Simulation summary

Formula  Symmetry  System  Method  Remark  Result  observed
Mn₄Ir₇Ge₆(2 1 1)  Im3̄m, #229  -  r2SCAN meta-GGA  -  surface energy 1.62 J/m²  -
Mg₃NiGa₃(0 0 1)  C2/m, #12  nonmagnetic calculation  r2SCAN meta-GGA  -  work function 4.05 eV  -
spinel CdRh₂O₄  -  -  r²SCAN+rVV10  -  formation energy -1.08 eV per atom  -
BiInS₂(0 1 0)  P2₁/m, #11  -  r2SCAN meta-GGA  -  ionization energy 4.76 eV  -
LiCaP  Pnma, #62  -  r2SCAN meta-GGA  -  volume 19.0 Å³ per atom  -
MnSnSb₂O₈  Cmmm, #65  -  r2SCAN meta-GGA  -  bulk modulus 186 GPa  -
BiInO₂(011̄8)  R3̄m, #166  -  r²SCAN+rVV10  -  work function 3.88 eV  -
Sc₆Ni₁₆Si₇  Fm3̄m, #225  -  r2SCAN meta-GGA  -  volume 12.6 Å³ per atom  -
BaNbS₃  P6₃/mmc, #194  -  DFT (PBEsol)  -  magnetic moment 0.00 μB per atom  -
HgReO₄  P2₁/c, #14  -  an optimally tuned hybrid (PBE-based, with a spin-orbit correction)  -  computed excess of the least direct gap over the band gap, by the optimally tuned hybrid 0.00 eV  -
Lu₂Ge₂O₇  C2/m, #12  Zn interstitial (Znᵢ)  r2SCAN meta-GGA  with the framework broken  binding energy of one added Zn atom -2.40 eV  -
ordered Mg₇Ga₀.₅Al₀.₅  P6̄m2, #187  -  r2SCAN meta-GGA  -  magnetic moment 0.00 μB per atom  -
Zn₂SnGeP₄  I4̄, #82  -  HSE06 hybrid DFT  -  computed least direct gap 2.06 eV  -
Mg₃Ni₄Si₄  Immm, #71  -  r2SCAN meta-GGA  -  volume 13.8 Å³ per atom  -
Bi₂O₂Te  I4/mmm, #139  -  r2SCAN meta-GGA  -  bulk modulus 80 GPa  -
spinel HgCr₂Se₄  -  -  r2SCAN meta-GGA  -  formation energy -0.70 eV per atom  -
CrF₃  R3̄c, #167  -  r²SCAN+U  -  largest atomic moment 2.40 μB; magnetisation 0.00 T; lead of parallel spins over the best other order -7 meV per magnetic atom  ordered moment 3 μB (for Cr, 4.2 K)
BaZnBiSb  I4/mmm  -  r²SCAN+rVV10  -  magnetic moment 0.00 μB per atom  -
Gd₂WO₆  P2₁2₁2₁, #19  -  r²SCAN+U  -  density 8.14 g/cm³; energy above competing phases 9 meV/atom  -
Zr₄Al₃C₆  P6₃/mmc, #194  -  r2SCAN meta-GGA  -  formation energy -0.74 eV per atom  -
ilmenite-type ZnTiO₃  -  -  HSEsol  -  magnetic moment 0.00 μB per atom  -
CuAu₃₁S₁₆  R3̄m, #166  -  B3LYP  -  volume 26.1 Å³ per atom  -
Mn₂Ru₄GaGe(112̄0)  R3̄m, #166  -  r2SCAN meta-GGA  on (11−20), next to Mn and Ru  energy of H2O's fragments side by side in r2SCAN -1.35 eV  -
Ru₂IrB₂(2 0 1)  P4/mbm, #127  -  r2SCAN meta-GGA  -  work function 5.01 eV  -
ZrCo₂Si₂(1 0 5)  I4/mmm, #139  nonmagnetic calculation  DFT (PBEsol)  -  work function 4.20 eV  -
Sr₁₆TiGe₁₅O₄₈  Fm3̄m, #225  nonmagnetic calculation  r²SCANh  -  formation energy -2.52 eV per atom  -
YAgBi₂(1 1 2)  P4/nmm, #129  -  r2SCAN meta-GGA  -  work function 4.26 eV  -
V₅Se₄  C2/m, #12  -  r2SCAN meta-GGA  -  formation energy -0.88 eV per atom  -
Hf4TaRu5  P4/mmm  -  r2SCAN meta-GGA  64% if the elements aren't told apart  share of the equilibrium shape on its main form of face 39 %  -
Ta₂Nb₃C₄(3 1 2̄)  C2/m, #12  -  r2SCAN meta-GGA  -  adsorption energy of whole H2O in r2SCAN -0.71 eV  -
orthorhombic PtSi  Pnma  -  r²SCAN+rVV10  -  shear modulus 79 GPa; Young's modulus 209 GPa  -
Rb₁₀O₃Br₄  I4/mmm, #139  -  HSE06 hybrid DFT  -  computed band gap 1.68 eV  -